| Compound | Space group | Functional | Result |
|---|---|---|---|
| SrAu4Sn | F-43m | r2SCAN | V/N 21 Å³ per atom |
| Y3AlN | Cmcm | r2SCAN | Drude plasma frequency 2.24 eV; rms Fermi velocity ⟨v_F²⟩^(1/2) 3.45 ×10⁵ m/s; electrical resistivity times electron MFP 41.9 ×10⁻¹⁶ Ω m²; smallest principal plasma frequency 0.75 eV; highest plasma frequency ωp in any direction 3.71 eV; ρ0λ along the best axis 16.7 ×10⁻¹⁶ Ω m² |
| Ca3Ag4In4 | Immm | r2SCAN | spectral width of the hyperbolic regime 0.00 eV; avg. Im ε_inter for λ from 800 to 2500 nm 35 |
| herbertsmithite (Cu3Zn(OH)6Cl2) | - | r2SCAN | bulk modulus B0 74 GPa |